Simulation summary

TASK on r²SCAN geometries gives wurtzite-phase CdS (P6_3mc) with an Al concentration of 5.5×10²⁰ cm⁻³ (2.78% of the Cd sites) (periodic dopant array, charge state q = 0, cell fixed to the undoped r2SCAN+rVV10 lattice, no SOC) (remark: the same calculation in HSE06 missed its lab check) a calculated Δ(EC − EV) of the pristine host with the same density n of jellium-compensated electrons of -0.049 eV, a shift of the absorption edge to higher energy in the dopant-free host with the same number of extra electrons in jellium of 0.926 eV, an electron optical mass in the jellium-doped pure host at equal carrier density of 0.394 m0 and an unscreened Drude plasma energy with the dopants replaced by jellium at the same free-electron density of 1.39 eV. DD-PBE0 on HSE06 geometries predicts that the S_O-B_Si associate in alpha-quartz silica (charge 0, spin 1/2, about C1 symmetry, nucleus: O with 2 Si at 1.61 to 1.62 Å, 2.96 Å from the atom with the most spin) has an a_iso(¹⁷O) of -2.44 MHz, an axial component of the ¹⁷O hyperfine tensor, (A∥ − A_iso)/2 of -3.08 MHz, a ¹⁷O NQCC of -5.28 MHz and a spin density integrated over the atom's Voronoi cell of 0.017 electrons. r²SCAN+rVV10 predicts that the band of the Si-H stretch of SiH2 bonded to C and Ge (2 modes per cell) at the reacting site after the step SiH3CH3(g) → SiH2CH3* + H* (at two bonded surface atoms (bare Ge and bare Ge)) on otherwise H-terminated Si(110) (supercell cross-section 1.3 nm²) (remark: the product may have lower forms) has an intensity-weighted band center in the harmonic approximation of 2210 cm-1, an anharmonicity-corrected wavenumber (Morse model) of 2133 cm-1 and a harmonic vibrational frequency upon H-to-D isotopic substitution of 1590 cm-1. r²SCAN on HSE06 geometries gives Pd_Si in β-silicon nitride (charge -3, spin 1/2, about C1 symmetry, nucleus: Pd with 4 N at 2.01 to 2.26 Å and 1 Si at 2.41 Å, part of the defect and with the most spin) (remark: transition-metal guests' couplings missed their lab check; the orbital term is left out, and may be large) an isotropic ¹⁰⁵Pd hyperfine coupling a of -19.6 MHz and a ¹⁰⁵Pd axial hyperfine constant b (with A∥ = a + 2b) of 27.9 MHz. CCSD(T)//ωB97X-D3(BJ) gives the vapor-phase protolysis SnCl2 + CH3C(O)OH -> Sn(CH3C(O)O)Cl + HCl an enthalpy change of the reaction at 298 K of -13.2 kJ/mol. r²SCAN molecular dynamics gives the recoil ejection of O from the surface of H-capped Si0.5Ge0.5(100)-(2×1) surface (one H per dimer atom) to which 6.5 O per nm² have been added (O given momentum along the outward surface normal, 1 O-Ge and 1 O-Si bonds to the rest of the surface, Δz = 1.23 Å below the highest atom, 1.22 nm² cell, 0 K) (remark: not checked against measurements) an estimated outward kinetic energy Ek retained by the oxygen atom after ejection by a recoil of 11.4 eV of 0.08 eV. r²SCAN ΔSCF on r²SCAN+rVV10 geometries gives a C atom (in C2H6Ga; bonded to 3 H and Ga; one of 2 alike) of reacted GaMe3 (split into C2H6Ga (on Ge) and CH3 (on Ge)) on Ge(100)-(2×1):H with H–Ge–Ge–H dimers (areal coverage of 0.78 per square nanometer) (remark: its lab check passed, but had no case like this; other products may be lower) a binding energy Eb of the carbon 1s level with respect to the vacuum level of the surface without adsorbates (calibrated to one measured line) of 288.60 eV. PBEsol ΔSCF on r²SCAN+rVV10 geometries predicts that a C atom (in C10H14IrO4; bonded to O and 2 C; C-O 1.25 Å, C-C 1.42 to 1.52 Å; one of 2 alike) of the adsorbed product of the step O-H* + Ir(acac)3 → O-Ir(acac)2* + Hacac on hydroxylated α-Al2O3(0001) termination with 15.3 μ-OH/nm² (areal coverage of 0.73 per square nanometer) (remark: its lab check passed, but had no case like this; the product may have lower forms) has a binding energy Eb of the carbon 1s level with respect to the vacuum level of the surface without adsorbates (calibrated to one measured line) of 290.06 eV.